Calculated properties

| Crystal | Case | Functional | Remark | E(triplet) − E(singlet) [eV] |
|---|---|---|---|---|
| free-standing (101) slab of polar orthorhombic (Pca21) HfO2 with 8 cation layers | polar axis c, with 3 × (O added as a peroxide) on each face per 36 Å² cell | r2SCAN+rVV10 | not checked against measurements; only metastable; rough | 3.3 |
| vacuum-separated Hf0.5Zr0.5O2 (010) slab containing 6 cation layers and constructed from the monoclinic structure (space group P21/c) | Hf and Zr in alternate planes, with 1 × (O added as a peroxide) on each face per 27 Å² cell | r2SCAN+rVV10 | not checked against measurements; rough | 4.5 |
| vacuum-separated ZrO2 (-101) slab containing 8 cation layers and constructed from the monoclinic structure (space group P21/c) | with 1 × (O added as a peroxide) on each face per 35 Å² cell | r2SCAN+rVV10 | not checked against measurements; rough | 3.3 |